DFT results

Compound & Space group & Case & Theory & ΔE_sub [eV] \\
\hline
CdZn2S3 & P3m1 & Al substituting for Zn (site 2 of 4), 1 in 12 & PET-OMat-S (machine-learned potential) & 0.12 \\